Calculated properties

Crystal & Space group & System & Method & Remark & Thin-film resistivity at 295 K (5 nm thick) [μΩ cm] & Thin-film resistivity at 295 K (10 nm thick) [μΩ cm] & Thin-film resistivity at 295 K (20 nm thick) [μΩ cm] \\
\hline
alpha-MoSi$_{2}$ & I4/mmm & monocrystalline with (001) top facet, current flow along [100], zero surface specularity & r²SCAN + a Boltzmann size-effect model & not checked against measurements; its bulk resistivity comes from a calculation that missed its lab check & 31.5 & 26.3 & 23.0 \\